Computed values

crystal, symmetry, theory, remark, result
amorphous Fe75B18W7, -, r2SCAN, a learned potential made the glass, E-modulus 168.572 GPa
amorphous Fe₅₉B₂₉Sc₁₂ alloy, -, r2SCAN, a learned potential made the glass; the density missed its lab check, E-modulus 147.363 GPa; mean coordination by solid-angle shells 11.770; mean bond length by solid-angle shells 2.496 Å
amorphous Fe83P17, -, r2SCAN, a learned potential made the glass, E-modulus 116.839 GPa
amorphous Fe₅₂B₂₇Co₂₁ alloy, -, r2SCAN, a learned potential made the glass; the density missed its lab check, E-modulus 169.147 GPa; mean coordination by solid-angle shells 11.975; mean bond length by solid-angle shells 2.413 Å
a-Zr₀.₆Si₀.₄, -, r2SCAN, a learned potential made the glass, E-modulus 122.217 GPa
amorphous Zr61W39, -, r2SCAN, a learned potential made the glass, E-modulus 75.610 GPa
amorphous Ti₅₈Ni₄₂ alloy, -, r2SCAN, a learned potential made the glass, E-modulus 99.685 GPa
amorphous Fe₈₂P₁₈ alloy, -, r2SCAN, a learned potential made the glass, E-modulus 125.450 GPa
Ni₂Cu, "P3̄m1, No. 164", r2SCAN, -, E-modulus 226 GPa
amorphous Fe₇₇B₁₇Si₆ alloy, -, r2SCAN, a learned potential made the glass, E-modulus 151.655 GPa
amorphous Fe₆₇B₂₂C₆Ta₅ alloy, -, r2SCAN, a learned potential made the glass; the density missed its lab check, E-modulus 167.823 GPa; mean coordination by solid-angle shells 11.790; mean bond length by solid-angle shells 2.443 Å
amorphous Ti₆₉Ir₂₅Zr₆ alloy, -, r2SCAN, a learned potential made the glass, E-modulus 94.944 GPa
a-Ni₅₂W₃₆N₁₂, -, r2SCAN, a learned potential made the glass; the density missed its lab check, E-modulus 151.266 GPa; mean coordination by solid-angle shells 10.916; mean bond length by solid-angle shells 2.564 Å
amorphous Co₈₉P₁₁ alloy, -, r2SCAN, a learned potential made the glass, E-modulus 143.437 GPa
amorphous W62Ni38, -, r2SCAN, a learned potential made the glass, E-modulus 168.412 GPa
amorphous Ni₆₀Nb₃₁Mo₉ alloy, -, r2SCAN, a learned potential made the glass; the density missed its lab check, E-modulus 130.491 GPa; mean coordination by solid-angle shells 12.137; mean bond length by solid-angle shells 2.66 Å